Computed values

We ran DLPNO-CCSD(T)/CBS//B3LYP-D4 plus ωB97M-V/SMD solvation on aqueous Si-N scission with HF2⁻ as the etching species (Si(OH)3-NHCH3 cluster for SiCN) (3 extra explicit H2O, [etchant] = 1 M, associative pathway) (remark: this method missed its lab check; ωB97M-V's Si-N barriers are far below those from measured etch rates) and found that its largest free energy barrier at 25 °C measured from the reactants or any preceding minimum is 29.6 kJ mol⁻¹ and its log10 of the Eyring rate constant per bond (s⁻¹) at 25 °C and 1 M etchant is 7.6.